Simulation summary

PBEsol gives B1 strontia (+1.6% equibiaxial strain in (001), other strain components zero) an elastic strain energy of 5.581 meV per atom and a mean in-plane stress σ∥ (positive = tensile) of 3.343 GPa.

PBEsol gives tetragonal potassium niobium oxide (uniaxial [001] strain of +2%, laterally clamped) an elastic strain energy of 2.102 meV per atom and a uniaxial stress (tension positive) of 2.404 GPa.

r2SCAN gives Si4C3Ge (I-42m) (+1.6% uniaxial strain along [001]) an elastic strain energy of 2.460 meV per atom and a uniaxial stress (tension positive) of 4.026 GPa.

PBEsol gives orthorhombic palladium diselenide (#61) (ε_[100] = -2%, uniaxial) an elastic strain energy of 1.167 meV per atom and a uniaxial stress (tension positive) of -1.354 GPa.